| crystal | space group | case | experimental value | theory | work function [eV] |
|---|---|---|---|---|---|
| FeIr3 | P6_3/mmc | (10-10) facet | - | r²SCAN | 5.05 |
| awaruite (FeNi3) | - | (221) facet | - | r²SCAN | 4.55 |
| WTc4 | I4/m | (120) facet | - | r²SCAN | 4.24 |
| Mn2Fe2Co | R-3m | (10-17) facet | - | r²SCAN | 3.95 |
| Mn2Ti7Nb2N9 | I4/mmm | (112) surface | - | r²SCAN | 2.99 |
| TiMoAl6 | P4/mmm | (113) facet | - | r²SCAN | 4.26 |
| PrGaAl | P-6m2 | (11-22) facet | - | r²SCAN | 3.75 |
| Fe4Co4C | I4/mmm | (103) facet | - | r²SCAN | 4.42 |
| TiMoN2 | P63/mmc | (10-11) surface | - | r²SCAN | 2.90 |
| Pr3Ni4As4 | Immm | (013) surface, no spin | - | r²SCAN | 3.08 |
| TaNbC2 | R-3m | (10-14) facet | - | r²SCAN | 3.62 |
| FeTe2 | Pa-3 | (211) facet | - | r²SCAN | 4.96 |
| Hf2TaC2N | Immm | (010) surface | - | r²SCAN | 2.89 |
| Ta2IrSi | P4_2/n | (100) facet | - | r²SCAN | 4.70 |
| MnFe5 | P6_3mc | (11-20) facet | - | r²SCAN | 4.00 |
| Mo2C | P-31m | (0001) facet | Mo2C (phase not stated): work function = 4.74 eV | r²SCAN | 5.10 |